DFT results

1. PtPdGeSi in #31, (100) face, 3.6 Å thick layer: LDA average DOS within approximately ±0.2 eV of the Fermi level 0.564 states/eV per atom
2. MnFe2Ni3 in P2/m: LDA average DOS within approximately ±0.2 eV of the Fermi level 0.959 states/eV per atom, spin polarization around the Fermi energy 2.05 %, maximum spin magnetic moment on a single atom 2.673 μ_B
3. FeB, (001) thin film, approx. thickness 7 Å, P instead of the outermost B: RPBE average DOS within approximately ±0.2 eV of the Fermi level 0.619 states/eV per atom, spin polarization around the Fermi energy -36.78 %, maximum spin magnetic moment on a single atom 1.496 μ_B
4. WP in #187, (112̄0) face, 8.0 Å thick layer: LDA average DOS within approximately ±0.2 eV of the Fermi level 0.764 states/eV per atom
5. VWN2 in Imm2, (100) surface, 4.2 Å film: r2SCAN average DOS within approximately ±0.2 eV of the Fermi level 0.853 states/eV per atom
6. Sr₂CuO₃ in #71, (001) face, 18.8 Å thick layer: PBEsol+D3(BJ) (remark: doubtful) average DOS within approximately ±0.2 eV of the Fermi level 0.114 states/eV per atom
7. HfNbO₄ in #59, (010) face, 5.4 Å thick layer: PBE average DOS within approximately ±0.2 eV of the Fermi level 0.339 states/eV per atom
8. W₃Ge₂Si₄ in #42, (010) face, 6.9 Å thick layer: LDA average DOS within approximately ±0.2 eV of the Fermi level 0.716 states/eV per atom
9. Ta4N5 in I4/m, (001) surface, 6.4 Å film: PBEsol average DOS within approximately ±0.2 eV of the Fermi level 0.332 states/eV per atom
10. MgAl in R-3m, (11-20) surface, 9.1 Å film: PBE (remark: doubtful) average DOS within approximately ±0.2 eV of the Fermi level 0.462 states/eV per atom
11. Si₂CGe in #160, (112̄0) face, 6.7 Å thick layer: LDA average DOS within approximately ±0.2 eV of the Fermi level 0.330 states/eV per atom
12. MoP₂ in #36, (010) face, 5.6 Å thick layer: r2SCAN average DOS within approximately ±0.2 eV of the Fermi level 0.493 states/eV per atom
13. CoCuAl₂, (110) thin film, ~10 Å thick: PBE average DOS within approximately ±0.2 eV of the Fermi level 0.478 states/eV per atom, maximum spin magnetic moment on a single atom 0.476 μ_B
14. SrAlGe, (112̄0) thin film, thickness t ≈ 11 Å (ordered-cell indices), Ga substitution at the outermost Al sites: r2SCAN average DOS within approximately ±0.2 eV of the Fermi level 0.393 states/eV per atom
15. hcp La in P63/mmc, (10-10) surface, 9.5 Å film: revPBE+D3(BJ) average DOS within approximately ±0.2 eV of the Fermi level 1.729 states/eV per atom
16. Ru₂PtNi in #8: PBE average DOS within approximately ±0.2 eV of the Fermi level 1.139 states/eV per atom, Fermi velocity averaged over the Fermi surface 3.479 10⁵ m/s